DFT results

* NaCd2InS4 (Cm): PBEsol mean distance from Cd to its 4 nearest neighbours 2.545 Å
* ordered Mg0.5Cd0.5S (No. 8): r2SCAN mean distance from Cd to its 4 nearest neighbours 2.547 Å
* Hg6ZnCd5Se4Te8 (No. 42): r2SCAN mean distance from Cd to its 4 nearest neighbours 2.758 Å
* Cd3SSe2 (No. 9): r2SCAN mean distance from Cd to its 4 nearest neighbours 2.621 Å
* ZnCdHg4Se2Te4 (C2): HSE06 mean distance from Cd to its 4 nearest neighbours 2.865 Å, mean distance from Zn to its 4 nearest neighbours 2.698 Å
* ordered Cd0.375Zn0.625O (No. 6): r2SCAN mean distance from Cd to its 4 nearest neighbours 2.173 Å
* Cd3Hg9S10Se2 (Pm): r2SCAN mean distance from Cd to its 4 nearest neighbours 2.567 Å, mean distance from Hg to its 4 nearest neighbours 2.592 Å
* Zn5CdS2SeTe3 (Cm): HSE06 mean distance from Cd to its 4 nearest neighbours 2.607 Å, mean distance from Zn to its 4 nearest neighbours 2.550 Å
* Mg3Zn2Cd4Se9 (No. 8): r2SCAN mean distance from Cd to its 4 nearest neighbours 2.652 Å, mean distance from Zn to its 4 nearest neighbours 2.468 Å
* MgCd2ZnS3Te (No. 6): PBEsol mean distance from Cd to its 4 nearest neighbours 2.560 Å, mean distance from Mg to its 4 nearest neighbours 2.549 Å
* ordered Zn0.375Cd0.625Te (No. 1): PBEsol mean distance from Cd to its 4 nearest neighbours 2.812 Å
* Mg2MnCdS2Te2 (No. 8): HSE06 mean distance from Cd to its 4 nearest neighbours 2.710 Å, mean distance from Mn to its 4 nearest neighbours 2.632 Å
* Y3Pd3Zn2Cd (No. 38): r2SCAN mean distance from Cd to its 4 nearest neighbours 2.813 Å
* MgZnCdSe2Te (No. 36): r2SCAN mean distance from Cd to its 4 nearest neighbours 2.708 Å
* CdPbHg6Se8 (No. 6): r2SCAN mean distance from Cd to its 4 nearest neighbours 2.681 Å, mean distance from Pb to its 4 nearest neighbours 2.937 Å
* Hg2MgCd5Te8 (No. 6): PBEsol mean distance from Cd to its 4 nearest neighbours 2.813 Å, mean distance from Mg to its 4 nearest neighbours 2.790 Å
* Li2Mg3CdSc2Te8 (No. 5): PBEsol mean distance from Cd to its 4 nearest neighbours 2.822 Å, mean distance from Mg to its 4 nearest neighbours 2.793 Å
* Cd4HgS2Se3 (No. 8): r2SCAN mean distance from Cd to its 4 nearest neighbours 2.616 Å, mean distance from Hg to its 4 nearest neighbours 2.631 Å
* ZnCdGe2P2As2 (C2): PBEsol mean distance from Cd to its 4 nearest neighbours 2.550 Å, mean distance from Zn to its 4 nearest neighbours 2.414 Å
* Cs2BaCd2S4 (No. 12): HSE06 mean distance from Cd to its 4 nearest neighbours 2.600 Å